Calculated properties

When SbOF in Pbcm is calculated with r²SCAN+D4, the magnetic moment per atom is 0.00 μB/atom.
We ran r²SCAN on K2 Na4 Te5 in Immm, #71 and found that its magnetic moment per atom is 0.00 μB/atom.
We ran r²SCAN on Ge1 Ru2 Ti1 in Fm-3m, #225 and found that its magnetic moment per atom is 0.00 μB/atom.
We ran r²SCAN on AlSbF6 in R-3 and found that its magnetic moment per atom is 0.00 μB/atom.
We ran r²SCAN on As4 Ba1 Cu4 Ra1 in Cmmm, #65 and found that its magnetic moment per atom is 0.00 μB/atom.
When Hg1 K4 Sb2 in R-3m, #166 is calculated with HSE, the magnetic moment per atom is 0.00 μB/atom.
We ran r²SCAN+rVV10 on Cl4 In1 Na1 Zn1 in Pnma, #62 and found that its magnetic moment per atom is 0.00 μB/atom.
We ran r²SCAN on Ba1 O3 Pd1 Sr1 in Imm2, #44 and found that its magnetic moment per atom is 0.00 μB/atom.
When Hf2 N4 Ta1 in Cmmm, #65 is calculated with GGA-PBE, the magnetic moment per atom is 0.00 μB/atom.
We ran r²SCAN on La1 Ru1 Si2 Tc1 in I-4m2, #119 and found that its magnetic moment per atom is 0.00 μB/atom.
When LiYMo3O8 in P3m1 is calculated with LDA, the magnetic moment per atom is 0.00 μB/atom.
When Be1 O4 Rb4 Zn1 in I222, #23 is calculated with HSE, the magnetic moment per atom is 0.00 μB/atom.
When Ga1 Se3 Th3 in Pm-3m, #221 is calculated with r²SCAN+rVV10, the magnetic moment per atom is 0.00 μB/atom.
When Ag1 Ca1 Cd1 in Pnma, #62 is calculated with GGA-PBEsol, the magnetic moment per atom is 0.00 μB/atom.
We ran r²SCAN on niobium pyrophosphate (NbP2O7) in P-1, #2 (remark: the magnetic order is undecided) and found that its magnetic moment per atom is 0.10 μB/atom.
We ran r²SCAN on Al1 Ga1 Li5 Mg1 in R3m, #160 and found that its magnetic moment per atom is 0.00 μB/atom.
When titanium dioxide (TiO2) in Pmmn, #59 is calculated with r²SCAN+D4, the magnetic moment per atom is 0.00 μB/atom.
When Ac2 Al1 Co1 O6 in Fm-3m, #225 is calculated with r²SCAN+U, the magnetic moment per atom is 0.00 μB/atom.
We ran r²SCAN on Na2 O2 Pd1 in Immm, #71 and found that its magnetic moment per atom is 0.00 μB/atom.
We ran r²SCAN+rVV10 on ZnC8N6 in Pmna and found that its magnetic moment per atom is 0.00 μB/atom.
We ran HSE on Ag7(PO4)Te2 in R3 and found that its magnetic moment per atom is 0.00 μB/atom.
We ran GGA-PBEsol on TlAuO2 in I-42d and found that its magnetic moment per atom is 0.00 μB/atom.
When yttrium palladium borocarbide (YPd2B2C) in I4/mmm, #139 is calculated with GGA-PBE, the magnetic moment per atom is 0.00 μB/atom.
We ran GGA-PBEsol on Be2 Cu1 Pt1 in I4/mmm, #139 and found that its magnetic moment per atom is 0.00 μB/atom.